First-principles data

Crystal & Case & Functional & Remark & Reaction energy before product desorption, relative to the separated reactants [eV] & E(separated products) − E(separated reactants) [eV] & ΔE$_{rxn}$ (separated reactants → separated products, surface annealed) [eV] & Reaction energy for desorption of the gaseous product [eV] \\
\hline
OH/NH-covered β-Si$_{3}$N$_{4}$(0001), with 6.0 OH nm⁻² and 6.0 NH nm⁻² & reaction N-H* + Hf(OiPr)4 → N-Hf(OiPr)3* + iPrOH (Hf(OiPr)4 = tetraisopropoxohafnium), 1.50 nm² supercell & optB88-vdW//r2SCAN+rVV10 & not checked against measurements; the slab has a lower form & -1.13 & -0.54 & -0.69 & 0.59 \\